crystal & space group & case & method & remark & result \\
\hline
clean strained-Si (001) surface (2×1, −3.0% in-plane strain) & - & neutral Al atom on Si's site, 2.22 nm² cell & r2SCAN+rVV10 & - & mean Al–host bond length with Al in the top atomic layer 2.40 angstrom; mean Al–host bond distance at a third-layer site between the dimer rows 2.44 angstrom; mean Al–host bond distance at a fourth-layer site between the dimer rows 2.43 angstrom; average Al–host bond length for Al in the sixth atomic layer 2.40 angstrom; mean Al–host bond length in the ninth atomic layer 2.39 angstrom \\
bare Pt(111) & - & surface Pt atom (bonded to H and 9 Pt; 0.1 Å above the adsorbate-free surface's top heavy atom; one of 3 alike) beside the adsorbed product of the step N2H4 → NHNH2* + H* (N2H4 dissociates at a bond to H), coverage 0.94 per nm² & RPBE ΔSCF on r2SCAN+rVV10 geometries & the program warned about the relaxation's electronic state; the product may have lower forms & binding energy of the Pt 4f7/2 photoemission line (zero at the Fermi level, calibrated using one measured line) 70.86 eV; XPS chemical shift of Pt 4f7/2 from the substrate component -0.20 eV \\
β-trisilicon tetranitride & - & Rh substitutional on Si, charge -1, spin 1, about C1 symmetry, nucleus: Si with 4 N at 1.66 to 1.76 Å, 2.91 Å from the atom with the most spin & HSE06 & the isotropic part lacks core polarization & smallest-magnitude principal value of the ²⁹Si hyperfine tensor -2.75 MHz; intermediate-magnitude principal value of the ²⁹Si hyperfine tensor -3.88 MHz; largest-magnitude principal value of the ²⁹Si hyperfine tensor -4.67 MHz \\
bare Pd(111) & - & C atom (in C5O5W; bonded to O and W, and to Pd of the surface; one of 3 alike) of reacted W(CO)6 (split into C5O5W (on Pd) and CO (on Pd)), coverage 0.95 per nm² & r2SCAN ΔSCF on r2SCAN+rVV10 geometries & its lab check passed, but had no case like this; other products may be lower & binding energy of the C 1s photoemission line (zero at the Fermi level, calibrated using one measured line) 285.45 eV \\
amorphous Ga-Zn oxide (Ga:Zn = 1:5) & - & O atom (neighbours Ga at 1.88 Å (which has 4 O), Zn at 1.99 Å (4 O), Zn at 2.00 Å (4 O), Zn at 2.08 Å (5 O)), defect-free, quenched sample 5 & r2SCAN & not checked against measurements; a learned potential made the glass & initial-state O 1s core-level shift (CLS) from the mean O binding energy in the defect-free film 0.35 eV \\
amorphous oxide with a metal composition of In:Ga:Zn = 2:1:3 & - & Zn atom (bonded to 4 O; 3.11 Å from the defect) at interstitial H (charge -1; as H on metal; nearest metals Zn at 1.7 Å, Zn at 1.9 Å, Zn at 2.5 Å, Zn at 2.8 Å and Zn at 3.1 Å) & HSE06 on r2SCAN geometries & such values missed their lab check; a learned potential made the glass; usually not the lowest form at this charge; includes a lasting rearrangement of the glass & ⁶⁷Zn quadrupolar coupling constant C_Q -20.6 MHz \\
clean θ-TaN(0001) slab terminated in Ta & - & ordered monolayer of the carboxylic acid C13H26O2 (R-COOH → RCOO* + ½ H2, R = dodecyl), 3.84 molecules per nm², 2 per cell & rev-vdW-DF2 & not checked against measurements; the uncoated surface has a lower, rebuilt form; a carboxylate has bent over, and binds through its carbon too & reaction energy per molecule relative to the uncoated surface and gas-phase molecules (negative = favorable) -4.17 eV; grafting energy per unit area from the vapour onto the ungrafted surface (negative = favourable) -16.0 eV/nm² \\
rutile SnO2 & P42/mnm & Mo on Sn's site, charge 0, spin 1, about C2h symmetry, nucleus: Mo with 6 O at 2.01 to 2.06 Å, part of the defect and with the most spin & HSE06 & not checked against measurements & eQV_zz/h for ⁹⁵Mo 9.18 MHz; nuclear quadrupole coupling asymmetry η 0.66 \\
ZB Al$_{0.75}$Sc$_{0.25}$N containing 2.08% magnesium and 2.08% hafnium (cation basis) & - & stress-free, one quasi-random Al34Sc12HfMgN48 cell & HSE06 on r2SCAN+rVV10 geometries & this method missed its lab check & calculated band gap (counting any defect levels) 3.76 eV \\
adsorbed H atom on the mixed Al–Ir termination of IrAl(110) in the presence of preadsorbed Cl (7.8 atoms nm⁻²) & - & 1.02 nm² cell & RPBE//rev-vdW-DF2 & the same calculation in rev-vdW-DF2 missed its lab check on clean surfaces & H$_2$(g)-referenced formation energy -0.15 eV; ΔΔE_ads vs. clean surface (positive = weaker binding) 0.37 eV \\
(Bi, Na) co-doped CaTiO$_3$ perovskite (1 Bi and 1 Na on Ca sites per 8 f.u.) & - & lowest arrangement found, stress-free, space group Pm & HSE06 on r2SCAN+rVV10 geometries & not checked against measurements & calculated band gap 3.41 eV \\
a-Ga-Zn-O (cation ratio Ga:Zn = 2:1) & - & Ga atom (bonded to 4 O; 3.74 Å from the defect) at an O vacancy with one H 4.1 Å away (charge -1; as H on metal; the missing O was bonded to 2 Ga and 1 Zn; the metals nearest to the vacant site are Zn at 1.3 Å, Ga at 1.4 Å, Ga at 2.5 Å, Ga at 3.3 Å and Ga at 3.7 Å) & HSE06 on r2SCAN geometries & such values missed their lab check; a learned potential made the glass; metals trap two of the electrons; includes a lasting rearrangement of the glass & gallium-71 quadrupolar coupling C_Q 16.7 MHz \\
β-phase PbF$_2$(111) & - & reaction Pb(acac)2* → Pb vacancy + Pb(acac)2(g) at a top Pb atom (originally bonded to 7 F), 1.35 nm² cell & HSE06-D3(BJ)//r2SCAN+rVV10 & not checked against measurements; a state may be metastable; may include a rearrangement of the surface; the vacancy's form may be peculiar to r2SCAN+rVV10 & ΔE$_{des}$ of the etch product 2.80 eV \\
amorphous oxide with a metal composition of In:Ga:Zn = 2:3:1 & - & O atom (neighbours Ga at 1.91 Å (which has 4 O), In at 2.14 Å (5 O), In at 2.38 Å (6 O), In at 2.39 Å (6 O)), defect-free, quenched sample 5, 1 eV broadening, energy scale calibrated to ZnO's measured peak & r2SCAN with a full core hole & not checked against measurements; a learned potential made the glass & O K-edge XAS peak cross-section (1st of 3 peaks) 1.39 Mb; O K-edge XANES peak height (absolute cross section, 2nd of 3 peaks) 0.67 Mb; peak absorption cross section σ$_{peak}$ at the oxygen K edge (3rd peak out of 3) 0.55 Mb \\
antipolar Pbca-HfO$_2$ with 12.5% of the host cations replaced by titanium & - & clamped to the polar phase's (001) plane at -2% biaxial strain, in its own lowest orientation, one quasi-random Hf28Ti4O64 cell & LDA & not checked against measurements & shortest pseudocubic lattice parameter 4.838 angstrom; intermediate-length cell edge in the pseudocubic setting 5.053 angstrom; longest pseudocubic lattice constant 5.147 angstrom \\
Sb2Te3 & - & recoiling Sb atom, tetradymite structure, bonded to 6 Te, 140-atom cell at 0 K, at r2SCAN+rVV10's lattice, kicked about 3° off [000-1], 49° from pointing at a bonded neighbour, on a line that passes 2.3 Å from the Sb atom 4.0 Å ahead, one trajectory after a recoil of 5.76 eV & r2SCAN molecular dynamics & - & instantaneous KE of the primary recoil (t = 8.04 fs) 5.66 eV; instantaneous KE of the primary recoil (t = 11.76 fs) 5.54 eV; instantaneous KE of the primary recoil (t = 15.55 fs) 5.37 eV; instantaneous KE of the primary recoil (t = 23.35 fs) 4.89 eV; instantaneous KE of the primary recoil (t = 35.91 fs) 3.84 eV; instantaneous KE of the primary recoil (t = 50.48 fs) 2.53 eV \\
amorphous oxide with a metal composition of In:Ga:Zn = 4:1:1 & - & O atom (neighbours Ga at 1.93 Å (which has 4 O), Ga at 2.08 Å (4 O), In at 2.13 Å (6 O), In at 2.21 Å (6 O); 2.58 Å from the defect) at interstitial H (charge -1; as H on metal; nearest metals Ga at 1.6 Å, In at 2.8 Å, In at 3.1 Å, In at 3.3 Å and Ga at 3.3 Å) & HSE06 ΔSCF on r2SCAN geometries & not checked against measurements; a learned potential made the glass; usually not the lowest form at this charge; without the cell's charged background, about 0.2 eV higher per unit of positive charge & oxygen 1s core-level binding energy minus its mean value in the film without defects -0.11 eV \\
MoSi2 & I4/mmm & dissolved Mg, rich limits set by the pure elements or spontaneous vacancies, ignoring other compounds & RPBE on r2SCAN geometries & the same calculation in r2SCAN missed its lab check; may not be converged with the cell's size; this route is in doubt & activation energy for Si-vacancy-mediated diffusion at equilibrium under Mo-rich conditions, referenced to the most stable site 2.31 eV; equilibrium activation energy for diffusion by the Si vacancy mechanism, relative to its most stable site (Si-rich limit) 3.00 eV \\
dissociation of adsorbed CH$_3$CH(CH$_3$)OH into CH$_3$CH(CH$_3$)O* and H* on Ir(111) bearing 1.9 hexafluoroacetylacetonate per nm² & - & 1.61 nm² cell, hfac: hexafluoroacetylacetonate & harmonic transition-state theory on RPBE//rev-vdW-DF2 & any barrier to entering the layer is left out; may be too fast, as any rise to the separated fragments isn't counted & base-10 logarithm of the reaction probability per incident gas molecule at 300 °C, if not blocked by the layer -15.1 \\
non-polar orthorhombic (Pbcn) Hf0.75Zr0.25O2 with Mg on 3.12% of the cation sites and compensating vacancies on 1.56% of the O sites & - & stress-free, one quasi-random Hf23Zr8MgO63 cell & r2SCAN+rVV10 & - & volume per cation site 36.39 Å³ \\
4H-carborundum & - & pair made of a B substitutional on C and interstitial F, 4H polytype, charge +1, Cs symmetry, local vibrational mode: the highest of 2, mainly a stretch of F-B & r2SCAN & may lie within the host's longitudinal optical band & fraction of the mode's kinetic energy localized on the defect's B atom 0.43; fraction of the mode's kinetic energy localized on the defect's F atom 0.37; inclination to the c axis of the motion of the boron atom in the defect 35 deg \\
hafnium(IV) oxide & Pca2$_1$, No. 29 & Ti substitutional on Hf, charge -2, spin 1, about C1 symmetry, nucleus: O with 3 Hf at 2.03 to 2.14 Å, 3.55 Å from the atom with the most spin & DD-PBE0 on HSE06 geometries & the electron may be partly the host's own & isotropic ¹⁷O HFCC -2.69 MHz; A$_{dip}$(¹⁷O) (A∥ = A$_{iso}$ + 2A_dip) -0.62 MHz; ¹⁷O nuclear quadrupole coupling e²Qq/h 1.55 MHz; net unpaired spin inside the atomic Voronoi polyhedron 0.013 electrons \\
cubic yttrium sesquioxide & Ia$\bar{3}$, No. 206 & pair made of a F substitutional on O and a Zr substitutional on Y, charge -2, on the Y site with 6 O at 2.25 to 2.33 Å, atom: O with 1 Zr at 2.11 Å and 3 Y at 2.22 to 2.33 Å, 2.1 Å from the defect & r2SCAN & the ground state's spin is unsure & ground-state q$_{Bader}$(O) -1.44 e; Δq$_{Bader}$(O) relative to the pristine bulk 0.03 e \\
Si(100)-(2×1) slab with one OH at the same end of every dimer in a row and one H at the opposite end & - & In atom (bonded to 3 Cl, and to O of the surface) of intact adsorbed InCl3, coverage 0.85 per nm² & r2SCAN+rVV10 & the surface is metastable, as it has a lower form & d$_{min}$(In–Cl) 2.32 angstrom; largest bond length d(In–Cl) 2.36 angstrom; In–O bond length to the surface 2.17 angstrom; height along the surface normal, measured from the adsorbate-free slab's topmost heavy atom 1.7 angstrom \\
disilicon dinitride oxide & Cmc2$_1$, No. 36 & pair made of a B substitutional on Si and a C substitutional on N, in its lowest form at each charge & HSE06 & the supercell may bias an open shell's anisotropy; not checked against measurements & min eig(P$_{ij}$), elastic dipole tensor, q = -1, E$_F$ − E$_{VBM}$ = 0 (positive for expansion) -3.5 eV; intermediate principal value of the elastic dipole tensor (positive = expansive) for charge state -1, Fermi level at the VBM -1.8 eV; largest eigenvalue of the defect force-dipole tensor at charge -1, with the Fermi level at the valence band edge (positive when the defect expands the lattice) 0.5 eV \\
amorphous In-Ga-Zn oxide (In:Ga:Zn = 1:1:2) & - & Zn atom (bonded to 3 O; to 4 O without the defect; 1.72 Å from the defect) (the lower in coupling of 2 such) at an O vacancy (charge 0; the missing O was bonded to 1 Ga and 3 Zn; nearest metals Ga at 1.4 Å, Zn at 1.7 Å, Zn at 1.7 Å, Zn at 2.3 Å and Zn at 3.3 Å) & LAK on r2SCAN geometries & such values missed their lab check; a learned potential made the glass & ⁶⁷Zn quadrupolar coupling constant C_Q 9.7 MHz \\
Pt on free-standing pristine 1L 1H-MoS$_2$ under +6% biaxial strain (tensile) & - & at the transition state for passing through & r2SCAN+rVV10 & - & energy cost of deforming the sheet 4.60 eV \\
bare Ge(100), with buckled dimers (p(2×2)) & - & N atom (bonded to 2 C and Hf, and to Ge of the surface; one of 2 alike) of intact adsorbed Hf(NMe2)4, coverage 0.78 per nm² & HSE06 ΔSCF on r2SCAN+rVV10 geometries & its lab check passed, but had no case like this & E$_B$(N 1s) (adsorbate-free surface E$_{vac}$ = 0, calibrated to one experimental line) 403.76 eV \\
reaction SiH$_3$N(CH$_3$)$_2$* → SiH$_2$N(CH$_3$)$_2$* + H* on Ru/Si-terminated CsCl-type RuSi(110) with 6.2 CO per nm² preadsorbed & - & 0.97 nm² cell & rev-vdW-DF2 & this method missed its lab check on clean surfaces' barriers; the surface itself rearranges & TS energy vs. gas-phase reactant -0.85 eV; ΔΔE_TS (covered − clean, each vs. gas phase) 1.12 eV \\
reaction Al(N(CH3)2)3* → Al(N(CH3)2)2* + N(CH3)2* on Al/Ni-terminated NiAl(110) precovered with 1.2 iPr-amd per nm² & - & 1.64 nm² cell, iPr-amd: N,N'-diisopropylacetamidinate & RPBE//rev-vdW-DF2 & any barrier to entering the layer is left out & TS energy vs. gas-phase reactant 2.12 eV \\
CH$_3$_Se defect in free-standing single-layer 2H-MoSe$_2$ & - & - & HSE06 & - & most positive stable charge state 1 e; most negative stable charge state -1 e \\
interfacial N dangling bond backed by two Si and one Ga, with H added, in Si$_3$N$_4$ on the polar faces of GaN & - & 1.3 Å into the amorphous Si3N4 from interface 1, the Ga face, (0001), of GaN against Si3N4 & HSE06 & one site in one model; a lower structure may be missing; a form with H as a separate proton is probably lower; not checked against measurements & binding energy of H referenced to interstitial H (1.8 Å into the amorphous Si$_3$N$_4$), Fermi energy at the VBM of GaN, positive = bound -2.21 eV \\